RbEuO2 (R-3m), neutral Eu interstitial, 28-atom cell, from the pure elements
functional: hybrid DFT (HSE06)
remark: doubtful: it includes the strain energy of another functional's geometry
defect formation energy: 3.52 eV

trigonal GeSi₁₁ (#157), neutral lithium interstitial (Liᵢ), 36-atom cell, Si-rich
functional: SevenNet-l3i5 (machine-learned potential)
defect formation energy: -0.14 eV

FePtNi2 (I4/mmm), neutral Pt vacancy, 32-atom cell, from the pure elements
functional: SOGGA
remark: doubtful: it includes the strain energy of another functional's geometry
defect formation energy: 2.58 eV

monoclinic Zn₆SeTe₅ (#6), neutral vacant zinc site (Va_Zn) (site 2 of 6), 24-atom cell, from the pure elements
functional: r2SCAN+SOC
remark: doubtful: it includes the strain energy of another functional's geometry
defect formation energy: 2.49 eV